Simulation summary

amorphous In-Ga-Zn-O (In:Ga:Zn = 1:1:4), O atom (of a hydroxyl; neighbours Zn at 2.04 Å (which has 5 O), Zn at 2.05 Å (4 O), In at 2.14 Å (5 O); H at 0.991 Å; 0.99 Å from the defect) at interstitial H (charge +1; as a hydroxyl; nearest metals In at 2.5 Å, Zn at 2.5 Å, Zn at 2.5 Å, Zn at 2.7 Å and In at 2.8 Å) | LAK with a full core hole on r2SCAN geometries (remark: such values missed their lab check; a learned potential made the glass; includes a lasting rearrangement of the glass) | E_onset(with defect) − E_onset(without defect) for the same atom's O K-edge absorption: 2.00 eV | ΔE_centroid (O K-edge XAS, relative to the same atom without the defect): 1.02 eV
amorphous InGaZnO4 (cooled at 3 K/ps), O atom (neighbours Ga at 1.86 Å (which has 4 O), Zn at 1.98 Å (5 O), Ga at 2.09 Å (6 O), In at 2.39 Å (3 O); 3.49 Å from the defect) at an O vacancy (charge 0; the missing O was bonded to 1 In, 1 Ga and 2 Zn; nearest metals In at 1.5 Å, Ga at 1.8 Å, Zn at 2.2 Å, Zn at 2.7 Å and Ga at 3.5 Å) | r2SCAN with half a core hole (remark: such values missed their lab check; a learned potential made the glass; includes a lasting rearrangement of the glass) | E_onset(with defect) − E_onset(without defect) for the same atom's O K-edge absorption: 0.13 eV | ΔE_centroid (O K-edge XAS, relative to the same atom without the defect): -0.10 eV
a-InGaO (In:Ga = 3:1), O atom (neighbours Ga at 1.84 Å (which has 4 O), In at 2.10 Å (6 O), In at 2.17 Å (6 O); 2.51 Å from the defect) at an O vacancy (charge 0; the missing O was bonded to 1 In and 2 Ga; nearest metals Ga at 1.5 Å, In at 1.9 Å, Ga at 2.4 Å, Ga at 2.7 Å and Ga at 3.5 Å) | r2SCAN with a full core hole (remark: such values missed their lab check; a learned potential made the glass) | E_onset(with defect) − E_onset(without defect) for the same atom's O K-edge absorption: -0.39 eV | ΔE_centroid (O K-edge XAS, relative to the same atom without the defect): -0.33 eV
amorphous In-Ga-Zn-O (In:Ga:Zn = 2:1:2), O atom (neighbours Ga at 1.88 Å (which has 4 O), Zn at 2.07 Å (4 O), In at 2.25 Å (6 O), In at 2.37 Å (5 O); 2.31 Å from the defect) at an O vacancy (charge +2; the missing O was bonded to 2 In and 1 Zn; nearest metals In at 2.1 Å, In at 2.4 Å, Zn at 2.7 Å, Ga at 3.1 Å and Zn at 3.4 Å) | LAK with a full core hole on r2SCAN geometries (remark: such values missed their lab check; a learned potential made the glass) | E_onset(with defect) − E_onset(without defect) for the same atom's O K-edge absorption: -1.04 eV | ΔE_centroid (O K-edge XAS, relative to the same atom without the defect): -0.42 eV